MACE-MPA-0 (machine-learned potential) gives the (100) surface of MnCo3 (space group I4/mmm) (3.5 Å film) a surface energy of 2.17 J/m^2.
HSE06 predicts that the PdTa5(101) surface (space group P4/mmm) (12.4 Å film) (remark: doubtful: it includes the strain energy of another functional's geometry) has a surface energy of 2.66 J/m^2.